According to mBEEF, a neutral Lu monovacancy in Cl1 Lu1 O4 W1 (P-1) (42-atom supercell, elemental reference states) (remark: doubtful: it includes the strain energy of another functional's geometry) has a ΔEf of 13.27 eV.
According to PBEsol+D3(BJ), a neutral Ga interstitial in SrGa2B2O7 (Cmcm) (48-atom cell, from the pure elements) (remark: doubtful: it includes the strain energy of another functional's geometry) has a ΔEf of 4.22 eV.
At the r²SCAN+D3(BJ)-ATM level, a neutral N vacancy (site 1 of 3) in In4N3As (P3m1) (32-atom cell, from the pure elements) shows a ΔEf of 1.63 eV.
According to r²SCAN+rVV10, a neutral Y antisite on the Al site (12-fold site) in Al8 Mn4 Y1 (I4/mmm) (26-atom supercell, elemental reference states) has a ΔEf of 3.02 eV.
According to rVV10, a neutral interstitial Li atom in Hg1 I1 N1 O3 (Pnma) (48-atom supercell, elemental reference states) has a ΔEf of -1.71 eV.
According to AM05, a neutral Ge antisite on the Al site in Ag1 Al1 Ba1 Ge2 (I-4m2) (25-atom supercell, elemental reference states) (remark: doubtful: it includes the strain energy of another functional's geometry) has a ΔEf of 0.30 eV.
According to GGA-PBEsol, a neutral interstitial C atom in As1 Sc1 Se1 (I4/mmm) (30-atom supercell, elemental reference states) (remark: doubtful) has a ΔEf of 4.01 eV.
At the r²SCAN level, a neutral Sn monovacancy in ordered YCuGe0.5Sn0.5 (P3m1) (24-atom supercell, elemental reference states) shows a ΔEf of 3.13 eV.
At the r²SCAN level, a neutral interstitial B atom in Al6 Co5 Fe1 (Cmmm) (36-atom supercell, elemental reference states) shows a ΔEf of 3.28 eV.
According to MACE-MPA-0 (machine-learned potential), a neutral native O interstitial in Ba2 O6 Sc1 Ta1 (P4/mmm) (40-atom supercell, elemental reference states) has a ΔEf of 0.96 eV.
According to HSE, a neutral Si antisite on the Rh site (5-fold site) in Ge3 Rh6 Si1 Sr1 (P-6m2) (33-atom supercell, elemental reference states) (remark: doubtful: it includes the strain energy of another functional's geometry) has a ΔEf of 1.80 eV.
At the MACE-MPA-0 (machine-learned potential) level, a neutral O monovacancy (site 2 of 4) in As2 Na1 O7 Sc1 (C2) (33-atom supercell, elemental reference states) shows a ΔEf of 2.26 eV.
According to MACE-MPA-0 (machine-learned potential), a neutral Co antisite on the Mn site in Co1 Mn1 Rh1 Zn1 (F-43m) (32-atom supercell, elemental reference states) has a ΔEf of 0.61 eV.
According to r²SCAN+D3(BJ), a neutral W monovacancy (site 2 of 2) in S8 Ta1 W3 (Imm2) (24-atom supercell, elemental reference states) has a ΔEf of 5.37 eV.
At the BEEF-vdW level, a neutral Si monovacancy in Fe1 Si1 Ti1 (Pnma) (24-atom supercell, elemental reference states) (remark: doubtful: it includes the strain energy of another functional's geometry) shows a ΔEf of 4.03 eV.
According to MACE-MPA-0 (machine-learned potential), a neutral N monovacancy (site 6 of 6) in Mo2 N6 Ta1 W3 (P3m1) (48-atom supercell, elemental reference states) has a ΔEf of 1.21 eV.
At the r²SCAN level, a neutral Zr antisite on the Fe site in As2 Fe1 Zr1 (P4/nmm) (32-atom supercell, elemental reference states) shows a ΔEf of 1.02 eV.
At the GGA-PBEsol level, a neutral P monovacancy (site 2 of 2) in ordered InP0.75Sb0.25 (Pmm2) (32-atom supercell, elemental reference states) shows a ΔEf of 2.31 eV.
According to GGA-PBEsol, a neutral Mg antisite on the Pt site in Bi3 Mg8 Pt2 (Cmmm) (26-atom supercell, elemental reference states) has a ΔEf of 3.11 eV.
According to r²SCAN, a neutral Cu monovacancy in B1 Cu1 Pd3 Sr1 (P6/mmm) (36-atom supercell, elemental reference states) has a ΔEf of 0.84 eV.
At the PET-OMat-S (machine-learned potential) level, a neutral Ge vacancy in MgNi9Ge2 (P4/mmm) (48-atom cell, from the pure elements) shows a ΔEf of 3.10 eV.
According to optB86b-vdW, a neutral Cu antisite on the Sn site (site 2 of 2) in Cu1 Pd12 Sn3 (P4/mmm) (32-atom supercell, elemental reference states) (remark: doubtful: it includes the strain energy of another functional's geometry) has a ΔEf of 1.91 eV.
At the PET-OMAD-S (machine-learned potential) level, a neutral S antisite on the Se site (site 2 of 4) in ordered PbS0.125Se0.875 (Pmmm) (32-atom supercell, elemental reference states) shows a ΔEf of -0.01 eV.
According to r²SCAN, a neutral interstitial H atom in Fe3 Sb2 Ti2 (R3m) (28-atom supercell, elemental reference states) (remark: doubtful: the run may have ended in a false, metastable or unconverged electronic or spin state) has a ΔEf of 1.70 eV.
According to rVV10, a neutral vanadium antisite on the Te site (site 2 of 4) in Mo2 Te8 V1 W1 (Pmm2) (24-atom supercell, elemental reference states) has a ΔEf of 3.04 eV.
According to HSE, a neutral C vacancy in Sc8C2O (C2/m) (33-atom cell, from the pure elements) (remark: doubtful: it includes the strain energy of another functional's geometry) has a ΔEf of 2.04 eV.
At the HSE level, a neutral Li interstitial in SrZrGeO5 (C2/c) (32-atom cell, from the pure elements) (remark: doubtful: it includes the strain energy of another functional's geometry) shows a ΔEf of 1.29 eV.
At the OFR2 level, a neutral interstitial O atom in Mo3 S8 Ti1 (Pmm2) (24-atom supercell, elemental reference states) (remark: doubtful: it includes the strain energy of another functional's geometry) shows a ΔEf of -0.34 eV.
According to r²SCAN, a neutral Se monovacancy (next to 1 Mg and 3 Zn) in Mg2 S3 Se3 Zn4 (Cm) (48-atom supercell, elemental reference states) has a ΔEf of 3.89 eV.
According to r²SCAN, a neutral native Cl interstitial in Cl5 In1 La4 (P-1) (30-atom supercell, elemental reference states) has a ΔEf of -3.43 eV.
At the HSE level, a neutral Mo monovacancy (site 2 of 4) in Mo1 O3 (P1) (32-atom cell, Mo-rich growth conditions) (remark: doubtful: it includes the strain energy of another functional's geometry) shows a ΔEf of 11.18 eV.
At the PET-MAD-S 1.6 (machine-learned potential) level, a neutral Ta monovacancy (8-fold site) in Mo3 Ta4 (I4/mmm) (35-atom cell, Mo-rich growth conditions) shows a ΔEf of 4.98 eV.